Computed values

a dielectric-dependent hybrid + SOC predicts that the β-Ga2O3/β-AlIn0.5Ga0.5O3 heterojunction on a (010) β-Al0.75Ga1.25O3 substrate (remark: this method failed a lab check: barrier for holes) has a valence band offset (β-Ga2O3 relative to β-AlIn0.5Ga0.5O3) of 0.0418 eV.